1. tetragonal scheelite terbium orthotantalate: r²SCAN mean atomic volume 12.4 A^3/atom
2. In₃AlO₆ in No. 148, interstitial Co (Coᵢ): r²SCAN, against HSE06's band edges deepest defect level measured from the nearest band edge 1.58 eV
3. Bi2Mg4O9 in P-3c1: HSE06 total magnetic moment per atom 0.00 Bohr magnetons per atom
4. LiWO₃ in No. 161: r²SCAN+rVV10 ΔHf -2.31 eV/atom
5. CdGaSbTe in No. 160: r²SCAN ΔHf -0.36 eV/atom
6. LiNbO3-type FeScO₃: r²SCAN ΔHf -2.74 eV/atom
7. Sc₃Zn in No. 221: r²SCAN (remark: the magnetic order is undecided) maximum local moment m_max 0.26 μB, saturation magnetization 0.14 T, magnitude of the spin polarisation P at the Fermi energy 70 %, energy gain of the FM state over the most stable alternative spin configuration 0.0 meV per magnetic atom
8. MnZnSb in P21/m: r²SCAN shear modulus G 37 GPa, modulus of elasticity in tension 92 GPa
9. ScFe₄P₂ in No. 136: r²SCAN bulk elastic modulus 127 GPa
10. CuAu-ordered InGaP₂: r²SCAN bulk elastic modulus 77 GPa
11. AlSiTe₃ in No. 162: optB86b-vdW ρ 5.00 g/cm³, E_compound − E_competing phases -34 meV per atom
12. YNiAl₄ in No. 63: r²SCAN bulk elastic modulus 100 GPa